| compound | space group | case | method | calculated electronic band gap [eV] | experiment |
|---|---|---|---|---|---|
| MgGePb₂N₄ | I4̄ | - | r2SCAN | 0.17 | - |
| MnSn2 | I4/mcm | +0.5% uniaxial strain along [100] | PBE | 0.00 | - |
| In3Al5N8 | Pm | - | HSE06 | 2.83 | - |
| monoclinic WO₃ | P2₁/c | at 4 GPa | PBE | 1.53 | WO3 (P21/c) at ambient pressure: band gap = 2.8 eV (approximate) |
| InAl2N3 | Cc | +1.5% biaxial strain in the (010) plane | LDA | 1.98 | - |
| MoSeTe | P6̄m2 | - | optB88-vdW | 0.36 | - |
| Li₂HOI | Pnma | +3.6% shear strain between [100] and [010] | PBE0@PBE | 6.06 | - |
| PbFCl-type BaHCl | - | - | HSE06@PBE | 4.58 | - |